Calculated properties

We ran GGA-PBE on a neutral Hf vacancy (next to 4 C and 2 N) in Hf2CN (P4/mmm) (32-atom cell, from the pure elements) and found that its formation enthalpy is 5.8 eV. We ran r²SCAN+rVV10 on neutral Cu at an interstitial site (Cuᵢ) in tetragonal Ba₂FeNbO₆ (#123) (30-atom supercell, elemental reference states) (remark: not the ground state; doubtful: it includes the strain energy of another functional's geometry) and found that its formation enthalpy is 4.1 eV.